Crystal  Case  Functional  Remark  Result
a-SiO$_{2}$ surface, OH coverage 4.1 nm⁻²  etch step (*O)2Si(OH)2 + H2O(g) + H2O(g) → (*O)Si(OH)3 + *OH + H2O(g) (H2O breaking the Si-O back bond, with a second H2O as the proton's relay), reactant-state bonds at one Si centre: r(Si–O) = 1.60/1.63/1.64/1.64 Å, cell area = 1.45 nm²  r2SCAN+rVV10  not checked against measurements; one patch of a glass that a learned potential made; one site of one small amorphous model; the surface is metastable, as it has a lower form  co-adsorption energy of both molecules before reaction (negative if bound) -1.32 eV
hydrogen-terminated silicon (111) with one Si-H bond per top-layer atom  etch step (*Si)SiH2Cl + HF(g) + H2O(g) → *SiH + H2O(g) + SiH2ClF(g) (HF breaking the last Si-Si back bond, with H2O as the proton's relay), 1.15 nm² supercell  rev-vdW-DF2//r2SCAN+rVV10  not checked against measurements  co-adsorption energy of the two reactant molecules (negative if bound) -0.69 eV; reaction energy ΔE$_{r}$ (free reactants → free products) -0.94 eV; ΔE$_{rxn}$ from isolated reactants to adsorbed products (before desorption) -1.35 eV; E(both gaseous products desorbed) − E(both adsorbed) 0.41 eV
(0001) face of beta-Si$_{3}$N$_{4}$ carrying 6.0 NH$_{2}$ and 6.0 NH groups per square nanometer  etch step (*N)2(*NH)Hf(NH2) + HF(g) + H2O(g) → (*N)2(*NH)HfF + H2O(g) + NH3(g) (HF replacing NH2, with H2O as the proton's relay; Hf in place of the reacting Si atom; the site also has a dative bond to *NH), 1.50 nm² supercell  RPBE//r2SCAN+rVV10  not checked against measurements; a lower adsorbed state, with the proton already passed, may exist  co-adsorption energy of the two reactant molecules (negative if bound) -0.73 eV